Simulation summary

We ran r2SCAN meta-GGA on cubic MnCu3 (No. 221) and found that its bulk modulus is 136 GPa.
We ran r2SCAN meta-GGA on monoclinic Mn2Zn5 (No. 15) and found that its bulk modulus is 91 GPa.